Simulation summary

orthorhombic BeSiN2 in Pna21 / vdW-DF-cx / formation enthalpy: -1.37 eV/atom
GdFeO3 in #62 / revPBE / G_iso: 65.8 GPa / tensile modulus (isotropic): 173 GPa / isotropic transverse contraction ratio: 0.314 / C11: 240 GPa / C12: 126 GPa / C13: 113 GPa